* M-type LuTaO4 in C2/c: PBE mean distance from Lu to its 8 nearest neighbours 2.323 Å